Within MACE-MPA-0 (machine-learned potential), MoRe2O9 (#123) (uniaxial [110] strain of -3%) is found to have a strain energy Es of 7.624 meV atom⁻¹ and a tension-positive uniaxial stress of -5.845 GPa.